transition-state theory on RPBE//r²SCAN+rVV10 run on Si(111) with one F on each top Si atom, etch step (*Si)3Si• + BCl3(g) → (*Si)3SiCl + BCl2(g) (the dangling bond taking Cl from BCl3), 1.15 nm² cell (remark: r2SCAN+rVV10 missed its lab check on barriers; semilocal DFT tends to lower or remove radicals' barriers; the products lie above the transition state) finished: log10(rate/s⁻¹) per free site, from the gas at 1 Torr and 25 °C = -18.8, log10(rate/s⁻¹) per free site, from the gas at 1 Torr and 250 °C = -9.7, log10(rate/s⁻¹) per free site, from the gas at 1 Torr and 600 °C = -4.6